Simulation summary

Compound  Symmetry  Functional  Result
YScMg2Pd4  R-3m  r²SCAN  colour CIELAB (L*) 75; colour CIELAB (a*) -4; colour CIELAB (b*) 14; colour CIELAB (C*) 14
orthorhombic intermetallic ZrFeCo  Imma, No. 74  r²SCAN  shear modulus 67.9 GPa; Young's modulus 176 GPa; Poisson ratio 0.30; density 7.89 g/cm³; hydrostatic bulk modulus 146 GPa; universal anisotropy index 0.27
monoclinic Mg<sub>5</sub>SnO<sub>10</sub>B<sub>2</sub>  C2/m, No. 12  r²SCAN  formation energy -2.76 eV/atom
trigonal mercury neptunium tin iodide (HgNpSnI<sub>6</sub>)  P312, No. 149  HSE06  computed band gap 0.28 eV
tetragonal intermetallic Sc<sub>5</sub>Rh<sub>4</sub>Ir  P4/mmm, No. 123  r²SCAN  resistivity times mean free path along worst axis 23.2 ×10⁻¹⁶ Ω m²
orthorhombic radium lead selenide (Ra<sub>2</sub>PbSe<sub>3</sub>)  Immm, No. 71  r2SCAN shifted to the HSE06 gap+SOC  refractive index at long wavelengths 2.66; electronic permittivity 7.07; refractive index at 589 nm 3.37; birefringence at long wavelengths 0.185; birefringence at 589 nm 1.044; onset of direct absorption at 1 per μm 2.17 eV
tetragonal beryllium cadmium tin arsenide (BeCdSn<sub>2</sub>As<sub>4</sub>)  I-4, No. 82  r2SCAN+rVV10  mean Bader basin volume (Be) 2.8 Å³; mean Bader basin volume (Cd) 22.3 Å³; mean Bader basin volume (Sn) 24.6 Å³; mean Bader basin volume (As) 31.1 Å³
monoclinic cesium phosphide (Cs<sub>3</sub>P<sub>2</sub>)  C2/c, No. 15  HSE06  computed band gap 0.27 eV